Calculated properties

crystal, space group, theory, total magnetic moment per atom [μ_B/atom]
CdAlAsSe, Pmn21, r2SCAN, 0.00
InN, F-43m, r2SCAN, 0.00
K2B2S7, "C2/c, no. 15", r2SCAN+rVV10, 0.00
Cu16In7VO32, "C2, no. 5", r2SCAN+U, 0.00
Mg18Zn17SnSe18S18, "P3m1, no. 156", r2SCANh, 0.00
La3ScAl8, "R3m, no. 160", r2SCAN, 0.00
Cs4SrSn3Se9, "R3, no. 146", r2SCAN+rVV10, 0.00
BaPt3Ga2, "P6/mmm, no. 191", r2SCAN, 0.00
Li3Ga14, R3m, r2SCAN+rVV10, 0.00
Pb6SiO8, "P6_3mc, no. 186", r2SCAN, 0.00
ZnTi4N3, P63/mmc, r2SCAN, 0.00
La2Pd3Cd, "Pnma, no. 62", r2SCAN, 0.00